Simulation summary

Crystal, Symmetry, Theory, net magnetization [μB per atom]
triclinic C14H20Co3N22O10, P-1, r2SCAN+rVV10, 0.13
orthorhombic Ba4Rh, Cmce, r2SCAN+rVV10, 0.09